Calculated properties

crystal; symmetry; system; method; result; measured
cubic perovskite MgTiO3; -; -; DFT (PBEsol); "ρ 3.614 g/cm3; average nearest-neighbour interatomic distance 2.062 Å; unit-cell parameter a 3.808 Å; average distance from the Mg site to its 12 nearest neighbors 2.693 Å"; MgTiO3 (R-3): density = 3.91 g/cm³ (298 K)
cassiterite (SnO2); -; -; DFT (PBEsol); "ρ 6.851 g/cm3; average nearest-neighbour interatomic distance 2.066 Å; unit-cell parameter a 4.769 Å; unit-cell parameter c 3.212 Å; minimum nearest-neighbour distance for Sn 2.066 Å"; density = 6.992 g/cm³ (cassiterite, 299 K, X-ray diffraction), a = 4.737, c = 3.186 Å (rutile, 298 K)
rhombohedral Li2I3; R-3c; at 4 GPa; DFT (PBEsol); "ρ 5.287 g/cm3; average nearest-neighbour interatomic distance 2.766 Å; shortest center-to-vertex distance in the Li coordination polyhedron 2.766 Å; d_max from Li to its first coordination shell 3.354 Å; dilatation ΔV/V -13.79 %"; -
orthorhombic MgCuPCl; Pmm2; -; DFT (PBE); "ρ 2.818 g/cm3; average nearest-neighbour interatomic distance 2.330 Å; unit-cell parameter a 3.482 Å; unit-cell parameter b 4.301 Å; unit-cell parameter c 6.071 Å; average distance from the Cl site to its 4 nearest neighbors 2.600 Å"; -
WNb3O8; Pmmm; -; DFT (PBE); "ρ 6.918 g/cm3; average nearest-neighbour interatomic distance 2.019 Å; unit-cell parameter a 2.857 Å; unit-cell parameter b 7.033 Å; unit-cell parameter c 7.056 Å; average distance from the Nb site to its 6 nearest neighbors 2.064 Å"; -
orthorhombic Hg3SSeTe; Imm2; -; DFT (PBE); "ρ 9.265 g/cm3; average nearest-neighbour interatomic distance 2.813 Å; unit-cell parameter a 4.075 Å; unit-cell parameter b 5.942 Å; unit-cell parameter c 12.44 Å; average distance from the Hg site to its 6 nearest neighbors 2.931 Å"; -
monoclinic Re4S5Se3; Cm; -; PBE+D3(BJ); "ρ 8.712 g/cm3; average nearest-neighbour interatomic distance 2.419 Å; unit-cell parameter a 25.36 Å; unit-cell parameter b 3.056 Å; unit-cell parameter c 5.755 Å; β (conventional cell) 102.6 °"; -
trigonal W2N; P-3m1; -; DFT (PBEsol); "ρ 17.57 g/cm3; average nearest-neighbour interatomic distance 2.157 Å; unit-cell parameter a 2.802 Å; unit-cell parameter c 5.308 Å; average distance from the W site to its 3 nearest neighbors 2.157 Å"; W2N (cubic, Fm-3m): density = 17.7 g/cm³